First-principles data

With LAK ΔSCF on r²SCAN geometries, we obtain for a Zn atom (with a share of the trapped electrons; neighbours O at 1.94, 2.01 and 2.02 Å; nearest metal Ga at 2.44 Å; 1.58 Å from the defect) at an O vacancy holding one H (charge -1; as H on metal; the missing O was bonded to 2 In and 1 Ga; nearest metals Zn at 1.6 Å, Ga at 1.7 Å, In at 2.3 Å, In at 2.5 Å and In at 3.7 Å) in a-In–Ga–Zn–O with cation ratio In:Ga:Zn = 1:2:1 (remark: not checked against measurements; a learned potential made the glass; metals trap two of the electrons, and in HSE06 such forms are almost never as stable as charge +1; without the cell's charged background, about 0.2 eV higher per unit of positive charge) a Zn 2p core-level shift (CLS) from the mean Zn binding energy in the pristine film of -0.38 eV.
Calculations on a shorted Hf$_{0.5}$Zr$_{0.5}$O$_2$-based FeCAP (Pca21 phase, (111) orientation) with Rh(111) electrodes (10 cation planes thick, ordered alloy, fcc Rh strained to fit the film, abrupt single-domain model, polarization counted from cubic fluorite) with RPBE on r²SCAN+rVV10 geometries (remark: the same calculation in r2SCAN+rVV10 missed its lab check; includes any change in the interface's bonding) yield a Δφ$_{Bn}$ on switching P from pointing toward the electrode to pointing away from it of -0.09 eV.
With HSE, we obtain for a nearest-neighbor Al$_{Zn}$–H$_{i}$ pair in ZnTe (zinc telluride) (in its lowest form at each charge) (remark: not checked against measurements) a ΔE^f (q = 0, hydrostatic, ΔV/V$_0$ = -1.5%) of 15 meV, a ΔE^f (q = 0, hydrostatic, ΔV/V$_0$ = +1.5%) of -18 meV, a ΔE$_f$ at -2% biaxial strain in the (001) plane, lowest-energy defect orientation, q = 0 of 23 meV, a ΔE$_f$ at +2% biaxial strain in the (001) plane, lowest-energy defect orientation, q = 0 of -18 meV, a change in defect formation energy at -1% strain under uniaxial stress along [110] for charge state 0, most favorable orientation of -1 meV and a change in defect formation energy at +1% strain under uniaxial stress along [110] for charge state 0, most favorable orientation of -10 meV.
Calculations on a single Br atom on free-standing monolayer h-BN with a four-atom hole (one N and its three neighbours) whose 6 edge atoms are each terminated by one H with RPBE-D3(0) on r²SCAN+rVV10 geometries (remark: r2SCAN+rVV10 missed the one such barrier measured; the atom probably desorbs more easily than it passes; partly strain, at r2SCAN+rVV10's lattice constant) yield an activation energy for crossing the sheet from the site where it lands of 1.78 eV and a penetration barrier relative to the lowest-energy binding site of 1.79 eV.
Calculations on a nearest-neighbor W$_{Hf}$–V$_{O}$ pair in HfZrO$_4$ (hafnium zirconate) (space group Pc) (polar orthorhombic phase, Hf and Zr in alternate (001) planes, charge 0, spin 1, on the O site with 2 Hf and 2 Zr at a mean 2.19 Å, about C1 symmetry, nucleus: Zr with 7 O at 2.04 to 2.29 Å, 3.46 Å from the atom with the most spin) with PBEsol on HSE06 geometries (remark: not checked against measurements) yield a ⁹¹Zr nuclear quadrupole coupling constant (NQCC) of -21.2 MHz.
With DD-RSH-CAM, we obtain for Er on Al's site in zinc-blende AlP (space group F-43m) (remark: this charge state isn't settled) a nearest-neighbour distance d$_{NN}$ of Er (neighbour: P), charge +2 of 2.71 angstrom, an Er displacement from the ideal lattice site, charge state +2 of 0.88 angstrom, a nearest-neighbour distance d$_{NN}$ of Er (neighbour: P), charge +1 of 2.64 angstrom, an Er displacement from the ideal lattice site, charge state +1 of 0.52 angstrom, a nearest-neighbour distance d$_{NN}$ of Er (neighbour: P), charge 0 of 2.60 angstrom and an Er displacement from the ideal lattice site, charge state 0 of 0.13 angstrom.
Calculations on interstitial P in MgZn7Se8 (space group F-43m) (an ordered alloy, in the growth that favours it most, with chemical potentials relative to the elements of 0 eV for P) with r²SCAN with HSE06 band edges (remark: a lower state may be missing; the guest may have taken a host atom's site; an unsure finite-size correction; not checked against measurements) yield a formation energy (charge +3, Fermi level at VBM) of 1.50 eV.
With PBE0-D3(BJ)//ωB97X-D3(BJ), we obtain for the protonolysis reaction SiI(CH$_3$)$_3$(g) + HI(g) → SiI$_2$(CH$_3$)$_2$(g) + CH$_4$(g) (remark: the same calculation in ωB97M-V missed its lab check on activation energies) an enthalpy of the singlet transition state relative to the separated reactants at 298 K of 132.5 kJ/mol.
Calculations on the reaction NH2* → NH* + H* (decomposition of an adsorbed fragment; the group's H moves to a surface Ge atom that is three or more bonds from its site, and its N atom bonds to a surface Ge atom that is bonded to its site) at the two atoms of one dimer (Ge-NH2 and Ge-H) on (001)-(2×1) surface of Ge, clean away from the reaction site (2.56 nm² cell) with transition-state theory on r²SCAN+rVV10 (remark: this method missed its lab check on barriers) yield a log10 k (k in s⁻¹) at 300 °C of -3.8, a log10 k (k in s⁻¹) at 400 °C of -1.5 and a log10 k (k in s⁻¹) at 500 °C of 0.3.
With r²SCAN+rVV10, we obtain for a ZrSSe/ZrSe$_2$ van der Waals bilayer in AbC AbC stacking, upper ZrSSe layer with Se facing ZrSe$_2$, S facing vacuum and Zr in between (sites lettered from the bottom, anions in capitals, strained to a common lattice) (remark: not checked against measurements) a d$_{int}$ (distance between the layers' facing atomic planes) of 3.078 angstrom, a potential step ΔV (upper minus lower vacuum) of 82.2 mV, a rigid-layer shear (C) mode frequency of 18.1 1/cm, a rigid-layer breathing mode frequency of 33.6 1/cm and an electron transfer from the bottom layer to the top layer of 0.19 ×10¹² cm⁻².
Calculations on an O atom (bonded to 1 Ga and 3 Zn; 2.90 Å from the defect) at an O vacancy (charge +2; the missing O was bonded to 2 Ga and 1 Zn; nearest metals Ga at 2.1 Å, Zn at 2.6 Å, Zn at 3.0 Å, Ga at 3.3 Å and Zn at 3.4 Å) in a-GaZnO (Ga:Zn = 1:5) with r²SCAN (remark: not checked against measurements; a learned potential made the glass; without the cell's charged background, about 0.2 eV higher per unit of positive charge; with the core hole its sign may differ) yield an O 1s binding energy shift without final-state effects, relative to the O average in the defect-free film of 0.53 eV and a ΔE$_B$(O 1s, initial state) with respect to the same site in the defect-free cell of -0.03 eV.
With r²SCAN, we obtain for a nearest-neighbor Cl$_{S}$–O$_{S}$ pair in 2H-moly disulfide (space group P6$_3$/mmc) (2H polytype, at the measured lattice, charge 0, Cs symmetry, local vibrational mode: the highest of 3, mainly a stretch of Mo-O) a harmonic frequency of 521 1/cm and a harmonic vibrational frequency with ¹⁸O substituted for ¹⁶O at the defect O atom of 498 1/cm.
With DD-PBE0 on HSE06 geometries, we obtain for P on Si's site next to Si on Hf's site in HfSiO4 (space group I41/amd) (charge 0, spin 1/2, about C1 symmetry, nucleus: Si with 3 O at 1.75 to 1.78 Å, part of the defect and with the most spin) (remark: the isotropic part lacks core polarization) a Fermi-contact hyperfine coupling a for silicon-29 of -2663 MHz and an anisotropic part b of the silicon-29 hyperfine interaction (where A∥ = a + 2b) of -46.9 MHz.
Calculations on Rh migration by the vacancy mechanism in Ni2Al3 (space group P-3m1) (on Al's site, paired with a vacancy of Al) with r²SCAN (remark: not checked against measurements; the host rearranges differently round the pair and the lone vacancy; in the lowest pair an atom of Ni has filled the Al vacancy and left its own site empty) yield an impurity–vacancy binding energy (positive if attractive) of 0.30 eV.
Calculations on surface CHCHC splitting into CHC and CH, all adsorbed, on Ru/Si-terminated CsCl-type RuSi(110) precovered with 14.4 Si per nm² (0.97 nm² cell) with harmonic transition-state theory on r²SCAN+rVV10//rev-vdW-DF2 (remark: the same calculation in rev-vdW-DF2 missed its lab check on clean surfaces' barriers; the barrier may be far too high, as the path may not begin at the reactant's lowest pose; the surface itself rearranges) yield a log10(k$_1$/s⁻¹), forward step, T = 200 °C of -9.5, a log10(k$_1$/s⁻¹), forward step, T = 300 °C of -5.6 and a log10(k$_1$/s⁻¹), forward step, T = 400 °C of -2.8.
Calculations on the gas-phase reaction CH3CH2N(CH3)CH3 → CH3CH2NCH3 + CH3 with a collision-limit estimate on CCSD(T)//PBE0-D3(BJ) with Lindemann falloff (remark: not checked against measurements) yield a log10 of the upper-bound first-order rate constant (s⁻¹) at 300 °C under 100 Pa of N$_2$ of -10.2.
Calculations on the aqueous cleavage of the Sn-O bond of Sn(OH)3-OZn(OH)(H2O)2 (a cluster model of an oxide of In, Ga, Zn or Sn, such as IGZO or ITO) by H2O2 (keeping its O-O bond) (3 further explicit waters, etchant at 1 mol/L, a path on which the metal first binds the new group) with ωB97M-V/SMD//B3LYP-D4 (remark: this method missed its lab check; includes the metal's uptake of water; the metal may hold too few waters; forms with a further bridge, which can be much lower, were left out) yield an electronic energy ΔE of the product complex referenced to the free reactants of -137.3 kJ/mol.
With r²SCAN, we obtain for an O atom (bonded to 1 In, 1 Ga and 2 Zn at 1.89 to 2.28 Å) in a-In–Ga–Zn–O with cation ratio In:Ga:Zn = 2:1:3 (defect-free, quenched sample 4) (remark: such values missed their lab check; a learned potential made the glass; the sign means little, as η is near 1) a ¹⁷O C_Q of 2.23 MHz and an EFG asymmetry parameter η of 1.
With PBEsol ΔSCF on r²SCAN+rVV10 geometries, we obtain for a Ge atom (bonded to 4 H) of intact adsorbed GeH4 on bare (0001) face of beta-Si$_3$N$_4$ (coverage 0.67 per nm²) (remark: not checked against measurements; the surface is metastable, as it has a lower form; a 3p hole stands in for the 3d one; at best metastable, as a reacted form is lower) an E$_B$(Ge 3d5/2) − E$_B$(Ge 3d5/2 of Ge bonded to 4 H in gas-phase GeH$_4$) of -0.40 eV.
Calculations on a nearest-neighbor Si$_{Hf}$–Y$_{Hf}$ pair in ferroelectric orthorhombic hafnium(IV) oxide (charge 0, spin 1/2, about C1 symmetry, nucleus: Hf with 7 O at 2.08 to 2.34 Å, 3.38 Å from the atom with the most spin) with DD-PBE0 on HSE06 geometries (remark: a lower, rearranged state exists; the electron may be partly the host's own) yield a net unpaired spin inside the atomic Voronoi polyhedron of -0.003 electrons.
With binary-encounter-Bethe (BEB) theory on G0W0 levels//ωB97X-D3(BJ), we obtain for gaseous Ga(OAc) (name: (acetato)gallium) (remark: not checked against measurements) an electron-impact ionisation rate coefficient for Maxwellian electrons at kT = 2 eV of 2.8e-16 m³/s, an electron-impact ionisation rate coefficient for Maxwellian electrons at kT = 3 eV of 2.1e-15 m³/s, an electron-impact ionisation rate coefficient for Maxwellian electrons at kT = 5 eV of 1.4e-14 m³/s and an electron-impact ionisation rate coefficient for Maxwellian electrons at kT = 10 eV of 7.2e-14 m³/s.
With B3LYP-D4/C-PCM, we obtain for the second transition state in the aqueous cleavage of the Ga-N bond of GaCl2(H2O)-NH2 (a cluster model of GaN) by HCl (3 further explicit waters, etchant at 1 mol/L, its parts already together, a path on which the metal first binds the new group; at this point: Ga-N breaks and H transfer) a length of the Ga–N bond to the leaving group of 2.785 angstrom and a magnitude of the imaginary wavenumber of 185 1/cm.
With r²SCAN on HSE06 geometries, we obtain for a nearest-neighbor In$_{Zn}$–N$_{O}$ pair in ZnO (zinc monoxide) (charge +1, spin 1/2, about C1 symmetry, nucleus: Zn with 3 O at 1.96 to 1.99 Å and 1 N at 1.98 Å, 1.98 Å from the atom with the most spin) (remark: the isotropic part lacks core polarization) an a$_{iso}$(⁶⁷Zn) of -18.6 MHz and a ⁶⁷Zn dipolar hyperfine coupling T (A∥ = a$_{iso}$ + 2T) of -3.32 MHz.
With optB86b-vdW on r²SCAN geometries, we obtain for diffusion of interstitial sodium in cubic NbC (columbium carbide) (space group Fm$\bar{3}$m) (remark: not checked against measurements; sensitive to the numerical settings) a barrier to long-range 3D migration of 1.49 eV, a formation energy of the highest transition state for Na migration, referenced to bulk Na of 10.71 eV and a direct interstitial hopping barrier (no intermediate substitutional configuration) of 0.83 eV.